DFT results

Q: What does transition-state theory on HSE06-D3(BJ)//r2SCAN+rVV10 give for the reaction O-H* + GaCl3 → O-GaCl2* + HCl on amorphous Al2O3 with 7.2 OH per nm² (1.11 nm² cell, gas at 10 Pa) (remark: r2SCAN+rVV10 missed its lab check on sticking probabilities; one patch of a glass that a learned potential made; other bonds change too; the saddle covers only part of the step; the slab has a lower form)?
A: The log10(k_rev/s⁻¹) at 250 °C is 9.5.

Task: estimate the transition-state theory on optB88-vdW//r2SCAN+rVV10 result for the reaction [C6H6N]* + Si2Cl6 → Cl* + [C6H6N]Si(SiCl3)Cl2 at a full inhibitor layer of aniline (bound by aniline → C6H6N* + ½ H2; 4.5 per nm²) on bare TiN(100) (1.78 nm² cell, gas at 10 Pa) (remark: not checked against measurements; a higher saddle may lie on the way; its electronic state is in doubt; other bonds change too; with estimated vibrations).
Answer: log10(k_rev/s⁻¹) at 400 °C -9.2

Q: What does transition-state theory on rev-vdW-DF2//r2SCAN+rVV10 give for the reaction O-[C10H23Si]* + HfCp(NMe2)3 → O-Hf(C5H5)(NMe2)2* + [C10H23Si]NMe2 (HfCp(NMe2)3 = (cyclopentadienyl)tris(dimethylamido)hafnium) at a full inhibitor layer of (dimethylamino)dimethyl(octyl)silane (bound by SiMe2(nOct)(NMe2) + H* → SiC10H23* + C2H7N; 2.8 per nm²) on amorphous SiO2 with 4.1 OH per nm² (1.45 nm² cell, gas at 10 Pa) (remark: not checked against measurements; a higher saddle may lie on the way; a spectator ligand has slipped on or left its metal; an unconfirmed saddle; one patch of a glass that a learned potential made; the slab has a lower form; with estimated vibrations)?
A: The log10(k_rev/s⁻¹) at 250 °C is 8.9.

Q: What does transition-state theory on HSE06-D3(BJ)//r2SCAN+rVV10 give for the reaction O-H* + Ru(tmm)(CO)3 → O-Ru(CO)3(tmm·H)* (Ru(tmm)(CO)3 = tricarbonyl(trimethylenemethane)ruthenium) at a full inhibitor layer of butylphosphonic acid (bound by BuPO3H2 → PC4H10O3* + H*; 2.8 per nm²) on wurtzite CoO(0001) with 5.7 bridging OH per nm² (a model of native cobalt oxide) (in-plane cell area 1.40 nm², pressure of the gas 10 Pa) (remark: not checked against measurements; a higher saddle may lie on the way; a product has no bond to the surface, and might desorb; a surface atom is drawn up, over an unknown barrier; an unconfirmed saddle; other bonds change too; the true top may be higher; with estimated vibrations)?
A: The log10(k_rev/s⁻¹) at 250 °C is 6.3.

Task: estimate the transition-state theory on HSE06-D3(BJ)//r2SCAN+rVV10 result for the reaction RuH(dmpd)* + H2 → RuH2* + Hdmpd on Si(100)-(2×1), with one H on each dimer atom, carrying the product of Si-H* + Ru(dmpd)2 → Si-Ru(dmpd)* + Hdmpd (with further changes of bonds) (in-plane cell area 1.18 nm², pressure of the gas 10 Pa) (remark: not checked against measurements; a higher saddle may lie on the way; other bonds change too; the precursor's own reaction is doubtful).
Answer: log10(k_rev/s⁻¹) at 250 °C 5.3

Q: What does transition-state theory on r2SCAN+rVV10 give for the reaction HfCp(NMe2)3 → C11H22HfN3* + H* (by C-H scission; HfCp(NMe2)3 = (cyclopentadienyl)tris(dimethylamido)hafnium) at a full inhibitor layer of aniline (bound by aniline → C6H6N* + ½ H2; 2.7 per nm²), less one molecule per cell, on bare W(110) (1.48 nm² cell, gas at 10 Pa) (remark: not checked against measurements; an unconfirmed saddle; with estimated vibrations)?
A: The log10(k_rev/s⁻¹) at 250 °C is 1.5 and the log10 of the reactive uptake coefficient at 250 °C is -0.3.

Q: What does transition-state theory on rev-vdW-DF2//r2SCAN+rVV10 give for the reaction Mo(C6H6)2 → Mo(C6H6)* + C6H6* on bare c-TaN(100) (distorted) (in-plane cell area 1.54 nm², pressure of the gas 10 Pa) (remark: this method missed its lab check on sticking probabilities; a lower, reacted state exists; from a constrained structure, not a true saddle; the ideal slab's distortion is peculiar to this cell; with estimated vibrations)?
A: The log10(k_rev/s⁻¹) at 250 °C is -13.3.

Task: estimate the transition-state theory on optB88-vdW//r2SCAN+rVV10 result for the reaction O-H* + MoO2Cl2 → O-MoO2Cl* + HCl on GaN(0001), with OH on three in four of the top Ga atoms and H2O on the rest (1.05 nm² cell, gas at 10 Pa) (remark: r2SCAN+rVV10 missed its lab check on sticking probabilities; a lower path may exist; other bonds change too; the polar slab has an unscreened field; the slab has a lower form).
Answer: log10(k_rev/s⁻¹) at 250 °C 10.5 and log10 of the reactive uptake coefficient at 250 °C -4.0

Task: estimate the transition-state theory on optB88-vdW//r2SCAN+rVV10 result for the reaction Mo(PhEt)2 → Mo(PhEt)* + PhEt (Mo(PhEt)2 = bis(ethylbenzene)molybdenum) on (-111) facet of monoclinic HfO2 bearing 2.3 terminal and 6.9 bridging chlorine atoms per square nanometer (in-plane cell area 1.31 nm², pressure of the gas 10 Pa) (remark: r2SCAN+rVV10 missed its lab check on sticking probabilities; a lower path may exist; a spin crossing wasn't calculated; includes the strain of a crowded layer; the saddle may be that of another motion).
Answer: log10(k_rev/s⁻¹) at 250 °C 7.3 and log10 of the reactive uptake coefficient at 250 °C -9.3

Task: estimate the transition-state theory on HSE06-D3(BJ)//r2SCAN+rVV10 result for the reaction Ru(EtCp)* + H2 → RuH(EtCp)* + H* (with that H on an atom that held the fragment) on Cu2O(100) with 5.6 bridging OH per nm² (a model of copper's native oxide), carrying the product of O-H* + Ru(EtCp)(dmpd) → O-Ru(EtCp)* + Hdmpd (in-plane cell area 1.43 nm², pressure of the gas 10 Pa) (remark: not checked against measurements; the precursor's own reaction is doubtful).
Answer: log10(k_rev/s⁻¹) at 250 °C 4.0

Task: estimate the transition-state theory on rev-vdW-DF2//r2SCAN+rVV10 result for the reaction C6H6N* + H* → aniline at a full inhibitor layer of aniline (bound by aniline + OH* → C6H6N* + H2O; 4.9 per nm²) on hydroxylated wurtzite ZnO(0001), with 5.6 bridging OH per nm² (1.44 nm² cell) (remark: r2SCAN+rVV10 missed its lab check on layers' densities and losses; the polar slab has an unscreened field).
Answer: log10(k_rev/s⁻¹) at 250 °C 6.0, E_a,des of the gaseous product at 250 °C (Arrhenius) 0.56 eV and log10 of the desorption rate constant of the gaseous product in s⁻¹ at 250 °C 12.4

Q: What does transition-state theory on HSE06-D3(BJ)//r2SCAN+rVV10 give for the reaction Ge-H* + MoCl5 → Ge-MoCl4* + HCl on Ge(100)-2×1:H, with a single H on every dimer atom (in-plane cell area 1.28 nm², pressure of the gas 10 Pa) (remark: r2SCAN+rVV10 missed its lab check on sticking probabilities)?
A: The log10(k_rev/s⁻¹) at 250 °C is 6.4 and the log10 of the reactive uptake coefficient at 250 °C is 0.0.